First-principles data

With r2SCAN, we obtain for an O atom (bonded to 2 Ga and 1 Zn; 3.04 Å from the defect) at interstitial H (charge -1; as a hydroxyl; nearest metals Ga at 2.4 Å, Zn at 2.6 Å, In at 2.9 Å, Zn at 3.0 Å and Zn at 3.0 Å) in a-InGaZnO (In:Ga:Zn = 1:3:2) (remark: such values missed their lab check; a learned potential made the glass; metals trap two of the electrons, and in HSE06 such forms are almost never as stable as charge +1; includes a lasting rearrangement of the glass) a quadrupole coupling C_Q of ¹⁷O of 4.20 MHz and a field-gradient asymmetry η of 0.18.

With HSE06 on r2SCAN geometries, we obtain for an O atom (bonded to 2 In, 1 Ga and 1 Zn; to 1 In, 1 Ga and 1 Zn without the defect; 2.21 Å from the defect) at an O vacancy (charge +2; the missing O was bonded to 1 In, 2 Ga and 1 Zn; nearest metals Ga at 2.2 Å, Ga at 2.2 Å, In at 2.3 Å, Zn at 2.7 Å and In at 3.3 Å) in amorphous InGaZnO4 (remark: such values missed their lab check; a learned potential made the glass) a quadrupole coupling C_Q of ¹⁷O of -2.95 MHz.

Calculations on an O atom (of a hydroxyl; neighbours In at 2.16 Å (which has 5 O), In at 2.33 Å (5 O), In at 2.34 Å (6 O); H at 0.967 Å; 0.97 Å from the defect) at interstitial H (charge +1; as a hydroxyl; nearest metals In at 2.7 Å, In at 2.7 Å, In at 2.7 Å, In at 2.8 Å and In at 2.9 Å) in amorphous In$_2$O$_3$ with HSE06 on r2SCAN geometries (remark: such values missed their lab check; a learned potential made the glass) yield a quadrupole coupling C_Q of ¹⁷O of -6.32 MHz and a field-gradient asymmetry η of 0.12.

With LAK on r2SCAN geometries, we obtain for an O atom (neighbours Ga at 1.85 Å (which has 4 O), Ga at 1.86 Å (3 O), Ga at 1.95 Å (5 O); 2.91 Å from the defect) at an O vacancy holding one H (charge +1; as H on metal; the missing O was bonded to 3 Ga; nearest metals Ga at 1.7 Å, Ga at 2.5 Å, Ga at 2.6 Å, Ga at 3.6 Å and Ga at 3.6 Å) in amorphous Ga$_2$O$_3$ (remark: such values missed their lab check; a learned potential made the glass; includes a lasting rearrangement of the glass) a quadrupole coupling C_Q of ¹⁷O of 5.93 MHz and a field-gradient asymmetry η of 0.13.